First-principles data

HSE06 hybrid DFT run on CdSnSbP (#9) finished: calculated min. direct gap = 0.58 eV, calculated band gap with SOC = 0.50 eV
r2SCAN meta-GGA run on Ti3ZnN (Cmcm), (011) surface finished: E_vac − E_F = 3.81 eV
r2SCAN meta-GGA run on ZrMn6Sn6 (P6/mmm) finished: formation energy of the most stable exchange antisite pair = 1.60 eV
r2SCAN meta-GGA run on Ta3AlC (#63), interstitial B (B(i)) finished: volume change on inserting one B atom = 8.8 Å³, Δμ_tot of the cell upon incorporation of a single B atom = 0.00 μ_B
r2SCAN meta-GGA run on MnNi5 (#65), interstitial B (B(i)) finished: E_b of one added B atom = -0.04 eV, volume change on inserting one B atom = 8.5 Å³, Δμ_tot of the cell upon incorporation of a single B atom = -1.29 μ_B
r2SCAN meta-GGA run on RbAgZrS3 (#36) finished: compression modulus = 26 GPa
r2SCAN+rVV10, against HSE06's band edges run on Sb3AsS6 (#26), substitutional Ga on the As site (Ga(As)) finished: acceptor ionisation energy (E_A − E_V) = 1.37 eV, energy separation between the deepest defect level and the nearest band edge = 0.07 eV
r2SCAN+rVV10 run on HfSeI (#131) finished: G = 36 GPa, elastic modulus = 86 GPa
r2SCAN+rVV10 run on CdSnF6 (#148) finished: compression modulus = 30 GPa
r2SCAN+rVV10 run on SrCu4Zn8 (I4/mmm) finished: total magnetic moment per atom = 0.00 Bohr magnetons per atom
HSE06 hybrid DFT run on Ag2PbP2O7 (#2) finished: calculated min. direct gap = 4.16 eV, calculated band gap with SOC = 3.94 eV
r2SCAN meta-GGA run on U2ScNi9 (#160) (remark: the magnetic order is undecided) finished: largest atomic magnetic moment = 1.92 μ_B, μ_0M = 0.22 T, magnitude of the spin polarisation of the Fermi-level density of states = 69 %, energy of the lowest non-ferromagnetic order relative to the ferromagnetic state = 1 meV per magnetic atom
DFT (PBEsol) run on HfNi4Pd (#216) finished: compression modulus = 218 GPa
r2SCAN meta-GGA run on Ca5Ge3O (#140) finished: G = 32 GPa, elastic modulus = 77 GPa
HSE06 hybrid DFT run on weberite-type La3TaO7 finished: calculated min. direct gap = 5.13 eV, calculated band gap with SOC = 5.00 eV [measured: band gap 4.6 eV (orthorhombic weberite)]
r2SCAN meta-GGA run on Sc5Si2Bi2 (#64) finished: compression modulus = 73 GPa